First-principles data

## amorphous multicomponent oxide with In, Ga and Zn cations in a mole ratio of 2:1:2, O atom (bonded to 1 In, 2 Ga and 1 Zn; to 1 In and 2 Ga without the defect; 2.07 Å from the defect) at interstitial H (charge -1; as a hydroxyl; nearest metals Zn at 2.3 Å, In at 2.5 Å, Zn at 2.5 Å, In at 2.6 Å and Ga at 2.7 Å)
r²SCAN results
remark: such values missed their lab check; a learned potential made the glass; it may ionize in a larger cell; metals trap two of the electrons, and in HSE06 such forms are almost never as stable as charge +1; includes a lasting rearrangement of the glass
NQCC C_Q for ¹⁷O: 4.14 MHz
ηQ: 0.57

## CH2* → CH* + H* step on the Ni-terminated δ-Ni2Si(100) slab (axes b < a < c)
rev-vdW-DF2 results
remark: this method missed its lab check
ETS − EIS, with the adsorbed reactant as initial state: 0.86 eV